According to SCAN+rVV10, Cs2Ag2SeTe (P-6m2) has a volume of 34.0 Å³/atom.
According to vdW-DF-cx, CrTaF6 (Fm-3m) has a net moment of 0.57 μB/atom.
According to HSE06+BSE, Hf2N2O (I4/mmm) has a binding energy of the lowest direct exciton of 0.326 eV, an energy of the lowest bright exciton of 3.015 eV and a refractive index at 589 nm with excitons of 2.427.
At the MACE-MPA-0 (machine-learned potential) level, TiIrPtNi (Pmmm) shows a volume of 14.0 Å³/atom.
At the MACE-MPA-0 (machine-learned potential) level, KCd2InSe4 (I-42m) (+1% biaxial strain in the (001) plane) (remark: doubtful: it relaxed to a cell whose proportions differ from the given one's by over 8%; without LO-TO splitting) shows a top optical phonon of 196 cm-1.
At the r2SCAN level, CdPdAu6 (I4/mmm) (at p = 6 GPa) shows a change in volume of -3.602 %.
According to r2SCAN, Nb6Cu3Ag (Amm2) (-1.5% (010) biaxial strain) has a lattice constant a of 4.619 Å, a lattice constant b of 4.749 Å, a lattice constant c of 14.49 Å, a density of 8.943 g/cm³, a mean distance to the nearest neighbour of 2.695 Å and a shortest distance from Ag to its first shell of neighbours of 2.623 Å.
According to HSE06, V2GeO (R3m) (remark: doubtful: the cell isn't fully relaxed; without LO-TO splitting) has a top optical phonon of 515 cm-1.
According to MACE-MPA-0 (machine-learned potential), Sr2AuAl7 (P-4m2) has an energy of formation of -0.33 eV/atom.
According to SevenNet-0 (machine-learned potential), SrMgAu2Sn2 (P-3m1) has an elastic constant C44 of 9.24 GPa, a Poisson's ratio (Hill average) of 0.400, a longitudinal speed of sound in a polycrystal of 2.807 km/s, a transverse speed of sound in a polycrystal of 1.144 km/s and an elastic Debye temperature of 132.2 K.
According to SOGGA, scheelite SrWO4 has a calculated band gap of 4.49 eV.
At the r2SCAN-L level, PbGe5Si2 (Pmm2) shows a density of states within about 0.2 eV of the Fermi level of 0.019 states/eV per atom.
According to PBEsol, Cu2Te2Se (C2/m) (lattice parameters set to Ag2Te2Se values) has a lowest optical phonon at the zone centre (negative if imaginary) of -87.27 cm⁻¹.
At the B3LYP level, ilmenite NiTiO3 (-1.5% strain applied along the [0001] axis) (remark: not the ground state) shows a largest spin moment on one atom of 1.709 μB, an energy relative to the unstrained cell of 1.722 meV/atom and a uniaxial stress, positive in tension of -3.534 GPa. In the lab, unstrained NiTiO3 (trigonal, R-3) shows an ordered moment of 2.2 μB (for Ni, 4.2 K).
At the PET-MAD-S 1.6 (machine-learned potential) level, SnGe5S2Te4 (Cm) ([100] axis strained by +2%, remaining dimensions unchanged) shows a lowest optical phonon at the zone centre (negative if imaginary) of 41.27 cm⁻¹.
According to HISS, TaPt6Sn (P4/mmm) has a density of states within about 0.2 eV of the Fermi level of 0.335 states/eV per atom.